r²SCAN ΔSCF run on zinc-blende GaP (F-43m), O on P's site next to O on P's site, charge -2, atom: Ga with 2 O at 1.97 to 1.99 Å and 2 P at 2.40 to 2.43 Å, 2.0 Å from the defect (remark: such values missed their lab check, which had only other elements; one k-point can split like atoms by about 0.3 eV) finished: Ga 2p initial-state CLS vs. defect-free bulk = -0.73 eV, core-hole screening component of the gallium 2p XPS chemical shift vs. the defect-free crystal = 0.36 eV